First-principles data

We ran DFT (r2SCAN) on the (010) facet of orthorhombic ScTi₂N₂ (Immm) (4.1 Å film) and found that its calculated E_gap is 0.0 eV.
We ran HISS on the (010) facet of monoclinic FeBi₂F₈ (C2/m) (7.3 Å film) and found that its calculated E_gap is 4.1 eV.
When trigonal CaMg₂PBi (P3m1) is calculated with optPBE-vdW (remark: doubtful: it includes the strain energy of another functional's geometry), the E_f is -0.8 eV per atom.
When the (001) facet of tetragonal Zr₂O (P4₂/mnm) (6.5 Å film) is calculated with HSE12s (remark: doubtful: it includes the strain energy of another functional's geometry), the surface energy per unit area is 1.9 J/m².